Simulation summary

A H interstitial (H(i)) in Tb2Ti2O5S2 (I4/mmm) was studied in r2SCAN with HSE06 band edges (remark: 4f levels left out), where its trap level Et − Ev (+/-) equals 1.75 eV and its trap depth Ec − Et (+/-) equals 0.14 eV. Ba vacancy in BaSr2AlO4F (I4/mcm) was studied in HSE06 (remark: further charges may be stable), where its trap level Et − Ev (0/2-) equals 0.89 eV and its trap depth Ec − Et (0/2-) equals 5.23 eV.